Calculated properties

Task: estimate the HSE result for interstitial H near the orthorhombic Hf₀.₅Zr₀.₅O₂(100)/amorphous SiO₂ interface (2.7 Å into the amorphous SiO2 from interface 2, bonded to 1 O at charge +1, bonded to 1 Si + 1 Zr at charge -1) (remark: one site in one model; one charge is only metastable; this method missed its lab check).
Answer: E(+1/0) − E_v, orthorhombic Hf₀.₅Zr₀.₅O₂ 6.54 eV, transition level below conduction band of orthorhombic Hf0.5Zr0.5O2 (+1/0) -0.97 eV, (+1/0) charge transition level above the VBM of amorphous SiO₂ 7.06 eV and trap depth below the conduction band of amorphous SiO₂, +1/0 transition 0.42 eV